Calculations on the (100) surface of Pd4Se (space group P-421c) (ending in Se over Pd) with DFT-r2SCAN yield a work function Φ of 5.1 eV. With r2SCAN with HSE06 band edges, we obtain for carbon replacing oxygen (CO) in anhydrite (calcium sulfate) (8f site at (0, 0.2, 0.58), most favorable growth conditions for the defect) an energy of defect formation with the Fermi level at the gap centre of 5.01 eV. With DFT-r2SCAN, we obtain for the (011) face of sodium hydrogen selenate (space group P21/c) (top layer O, then O and O, from the bulk band edges) an electron affinity (EA) of 3.7 eV. Calculations on the phosphorus self-interstitial (P_i) in SrCa2P2 (space group P-3m1) with DFT-HSE06 (remark: further charges may be stable) yield a transition level ε(+3/+2) measured from the VBM of 0.21 eV, a transition level ε(+3/+2) measured down from the CBM of 2.11 eV, a transition level ε(+2/+1) measured from the VBM of 0.28 eV, a transition level ε(+2/+1) measured down from the CBM of 2.04 eV, a transition level ε(+1/−1) measured from the VBM of 1.22 eV and a transition level ε(+1/−1) measured down from the CBM of 1.10 eV. Calculations on the dilute limit of Bi doping in Hf5Ge3 (space group P63/mcm) with DFT-r2SCAN (remark: it replaces Ge; with a chemical potential of -1.13 eV for the replaced atom) yield a ΔH_sol (elemental solute reference) of 0.88 eV. Calculations on the (100) face of Cu2HgSiSe2S2 (space group C2) (top layer a half-occupied layer of Cu, then Se, from the bulk band edges) with DFT-HSE06 yield a valence band maximum below the vacuum level of 5.3 eV. Calculations on the (001) face of Hf4NiP (space group P4/mcc) (top layer a half-occupied layer of NiP, then 4 Hf) with DFT-r2SCAN yield a surface energy γ of 2.0 J/m^2. Calculations on the (110) face of Fe3PtN (space group Pm-3m) (top layer a half-occupied layer of Fe, then FePtN) with DFT-r2SCAN yield an outward displacement of the outermost Fe atoms relative to the slab centre of -0.35 angstrom. With DFT-r2SCAN, we obtain for the (001) surface of La8Cu3O16 (space group P1) (ending in Cu2O2 over 2 O and, on the other side, ending in 2 O over 2 La) an avg. surface energy γs of 0.91 J/m^2 and a tensile surface stress averaged over both faces and all in-plane directions of 0.1 N/m. Calculations on a vacancy–vacancy defect pair (VO–VSi) in hafnium silicate (space group I41/amd) with DFT-HSE06 (remark: the host may rearrange around v_O–v_Si(+1); v_O–v_Si can rearrange into a lower defect) yield a metastable transition level ε(+1/0) measured from the VBM of 2.64 eV and a metastable transition level ε(+1/0) measured down from the CBM of 4.60 eV. With DFT-r2SCAN, we obtain for a chemically disordered alloy of (NbxCr1−x)2AlC (x = 0.75) (space group P63/mmc) a heat of formation of -0.4 eV per atom. Calculations on a dilute W solute in δ-TaN (space group Fm-3m) with DFT-r2SCAN (remark: it replaces Ta; with a chemical potential of -0.6 eV for the replaced atom) yield a ΔH_sol (elemental solute reference) of 1.75 eV.